compound	space group	system	method	remark	result
bare, unpassivated (-111) surface of the monoclinic polymorph of HfO₂	-	O atom (in ClOS; bonded to S, and to Hf of the surface) of reacted SOCl2 (split into ClOS (on Hf and O) and Cl (on Hf)), at a coverage of 0.76/nm²	HSE06 ΔSCF on r²SCAN+rVV10 geometries	not checked against measurements; other products may be lower	ΔBE(O 1s) vs. O bonded to S in SOCl₂(g) -1.16 eV
MoSi2	I4/mmm	interstitial Os	r2SCAN meta-GGA	-	q_Bader(Os) -3.06 e; magnetic moment on the Os atom 0.22 μ_B; relaxation volume ΔV_rel 29.5 Å^3; shortest osmium-silicon distance 2.18 Å; shortest osmium-molybdenum distance 2.67 Å